We ran RPBE on the N(i)-V(Y) complex in YAl3 (P6_3/mmc) (remark: not checked against measurements; only metastable, as the same atoms are lower as a pair) and found that its formation energy relative to that of N's most stable site (extreme Al-rich limit, where a native defect costs no energy) is 0.50 eV, its formation energy relative to that of N's most stable site (extreme Y-rich limit, where a native defect costs no energy) is 3.57 eV and its formation energy relative to that of N's most stable site (chemical potentials midway between their two extremes) is 2.04 eV.